Computed values

[r²SCAN] amorphous oxide with a metal composition of In:Ga:Zn = 1:1:4, O atom (neighbours Ga at 1.84 Å (which has 4 O), Ga at 1.92 Å (3 O), Zn at 1.98 Å (5 O); 2.86 Å from the defect) at an O vacancy holding one H (charge -1; as H on metal; the missing O was bonded to 1 Ga and 2 Zn; nearest metals Ga at 1.6 Å, Zn at 1.7 Å, Zn at 2.3 Å, Zn at 3.1 Å and Zn at 3.2 Å) (remark: not checked against measurements; a learned potential made the glass; metals trap two of the electrons, and in HSE06 such forms are almost never as stable as charge +1; without the cell's charged background, about 0.2 eV higher per unit of positive charge; with the core hole its sign may differ): initial-state O 1s binding-energy shift (relative to its element's mean in the defect-free film) = 0.00 eV, initial-state O 1s binding-energy shift (relative to the same atom without the defect) = -0.28 eV
[PBEsol ΔSCF on r²SCAN geometries] monoclinic HfO2(001) between Ti3AlC(001) electrodes, Ti atom (bonded to 2 C at 2.02 Å, 1 F at 2.14 Å and 2 Al at 2.77 to 2.88 Å; bonded to the added F; 2.1 Å into the electrode from the electrode's other outer plane) at interstitial F (4.1 Å into the electrode from the electrode's outer plane) in a stack (remark: atoms' shifts narrowly missed their lab check; one small model of the interface; the stack's own moments are left out): core-level Ti 2p3/2 binding energy (from the Fermi level, calibrated to one measured line) = 454.65 eV, core-level Ti 2p binding-energy shift (relative to the mean line inside the electrode without the defect) = 0.06 eV, initial-state part of the Ti 2p shift (relative to the mean line inside the electrode without the defect) = 0.02 eV, final-state (screening) part of the Ti 2p shift (relative to the mean line inside the electrode without the defect) = 0.04 eV
[TASK on r²SCAN+rVV10 geometries] Mo-site-doped 2H-MoTe2 (P63/mmc) with an atomic ratio Ta/(Mo + Ta) of 2% (2.6×10²⁰ cm⁻³), layered bulk, neutral dopants in a periodic supercell, undoped r2SCAN+rVV10 lattice parameters, without SOC (remark: not checked against measurements): number of free holes per dopant = 1
[r²SCAN+rVV10] clean germanium (001) surface with a 2×1 reconstruction, reaction Si3H8(g) → Si3H7* + H* (dissociative adsorption) at the two atoms of one dimer (bare Ge and bare Ge), in-plane supercell area 2.56 nm²: length of the new Si-Ge bond in the product = 2.39 Å, length of the new H-Ge bond in the product = 1.54 Å
[rev-vdW-DF2//r²SCAN+rVV10] N2 adsorbed on bare rutile SnO2(110), coverage 0.78 per nm², intact (remark: depends on the slab's thickness): adsorption energy (negative if bound) = -0.31 eV
[HSE06] 4H-SiC (space group P63mc), Si on C's site next to interstitial O, on the hexagonal site of C, net spin 1 μB at charge -1 and 0 μB at charge -2 (remark: one charge is never the lowest (negative U); such values missed their lab check): emission width at 0 K (hole capture at charge -2) = 0.41 eV
[r²SCAN molecular dynamics] β-Si3N4(0001) with 6.0 F per nm² alongside 6.0 NH per nm², one impact of a neutral 50 eV Ar atom, normal incidence, aimed 0.1 Å from the highest Si atom, on a line passing 0.93 Å from an F 1.1 Å above the top and 0.10 Å from an Si 0.1 Å below the top, slab at 0 K (remark: one trajectory, not a mean): greatest recoil energy of any of the slab's N atoms = 3.93 eV, greatest recoil energy of any of the slab's H atoms = 0.72 eV, greatest recoil energy of any of the slab's F atoms = 16.36 eV
[r²SCAN+rVV10] clean InP(001) (2×4) surface reconstructed with mixed dimers, reaction H2Se(g) → SeH* + H* (dissociative adsorption; SeH goes to the In atom and H to the P atom) at the two atoms of one dimer (bare In and bare P), A_cell = 2.77 nm²: change in the cell's outward dipole (at the transition state, from the surface before the step) = 0.05 e Å, change in the cell's outward dipole (with the products adsorbed, from the surface before the step) = -0.38 e Å
[ωB97X-D3(BJ)] gas-phase ligand exchange Ir(EtCp)(cod) + AlH3 → IrH(cod) + AlH2(EtCp), cod: 1,5-cyclooctadiene: reaction entropy at 298 K and 1 bar = 56.6 J/(mol K), zero-point contribution to the reaction enthalpy = 4.3 kJ/mol
[PBEsol ΔSCF on HSE06 geometries] HfO2 on InGa3Zn2O8 (both amorphous), O atom (bonded to 1 Al at 1.94 Å, 1 Ga at 2.10 Å and 2 Hf at 2.27 to 2.28 Å; bonded to the added Al; 0.9 Å into the amorphous InGa3Zn2O8 from the interface) at Al on Ga's site with added H (charge +1; 1.4 Å into the amorphous InGa3Zn2O8 from the interface) in a stack (remark: atoms' shifts narrowly missed their lab check; one small model of the interface): core-level O 1s binding-energy shift (relative to the mean line inside the amorphous InGa3Zn2O8 without the defect) = -0.20 eV, initial-state part of the O 1s shift (relative to the mean line inside the amorphous InGa3Zn2O8 without the defect) = -0.23 eV, final-state (screening) part of the O 1s shift (relative to the mean line inside the amorphous InGa3Zn2O8 without the defect) = 0.03 eV
[r²SCAN with HSE06 band edges] MgZnO2 (space group Pmc21), Au on Zn's site, an ordered alloy (remark: spin-orbit coupling matters here, and is left out; less sure for a partly filled d or f shell; the host's gap may be too narrow; this method missed its lab check): transition level above valence band (+2/+1) = 0.94 eV, transition level below conduction band (+2/+1) = 2.93 eV, transition level above valence band (+1/0) = 1.20 eV, transition level below conduction band (+1/0) = 2.67 eV, transition level above valence band (0/-1) = 2.22 eV, transition level below conduction band (0/-1) = 1.65 eV
[r²SCAN+rVV10] W(CO)6 adsorbed on hydroxylated monoclinic HfO2(001), with 7.6 bridging OH per nm², coverage 0.95 per nm², intact: deformation energy of the surface = 0.04 eV, deformation energy of the adsorbate = 0.02 eV, interaction energy of the deformed adsorbate and surface = -0.81 eV, nonlocal dispersion term of the adsorption energy = -0.48 eV